When a (110) slab of LaYAgCu (ca. 8 Å thick, outermost silver exchanged for gold) is calculated with PBEsol, the work function is 3.1 eV.
We ran SOGGA on AgInGeO$_{4}$ [I-4] (remark: doubtful) and found that its reciprocal of the direction-averaged inverse hole effective mass is 3.204 m0.
We ran HSE06 on the (110) surface of AuAg [Pmma] (12.2 Å film) (remark: doubtful: it includes the strain energy of another functional's geometry) and found that its surface energy per unit area is 1.0 J/m2.
When an Y$_{2}$ZnGa$_{3}$(11-20) slab [P3m1] (4.3 Å thick) is calculated with r2SCAN, the average nearest-neighbour interatomic distance is 2.678 Å, the separation of the film's two opposite outermost atomic planes is 3.134 Å and the minimum distance between any two atoms is 2.535 Å.